Calculations on LaAu(010) [Cmcm] (11.4 Å film) with DFT (PBEsol) yield a mean distance to the closest neighbouring atom of 3.086 Å, a distance between the top and bottom atomic planes of the slab of 8.687 Å and a smallest interatomic separation of 3.031 Å.

With DFT (PBE), we obtain for α-LiSiNO(100) (10.5 Å film) an electron affinity of 2.4 eV.

Calculations on zinc-blende gallium bismide(110) (17.9 Å film) with DFT (PBEsol) (remark: doubtful) yield a density of states N(E) averaged over approximately E_F ± 0.2 eV of 0.056 states/eV per atom.

Calculations on Na2ZrMoO6 [R3] with revTPSS (remark: doubtful: it includes the strain energy of another functional's geometry) yield an enthalpy of formation of -2.3 eV/atom.

With SCAN, we obtain for InGaN2(100) [Pmn21] (10.2 Å film) a valence band maximum below the vacuum level of 5.7 eV.

With DFT (PBEsol), we obtain for an In dopant on a Cd site (In(Cd)) in CdSnP2 (cadmium tin diphosphide) [R3m] (1 in 7) (remark: doubtful: the average over energy may be far from the value at the Fermi level itself, and can even change the other way) a density of states N(E) averaged over approximately E_F ± 0.4 eV of 0.162 states/eV per atom.

With BLYP, we obtain for CuSn4 [Ccce] a volume of 28 A^3/atom.

With DFT (PBEsol), we obtain for a neutral Al-on-Ti antisite (Al(Ti)) in TiCuAl2 [P4/mmm] (32-atom cell) an average outward displacement of the defect's nearest neighbors of -0.026 Å and a greatest distance moved by any host atom of 0.131 Å.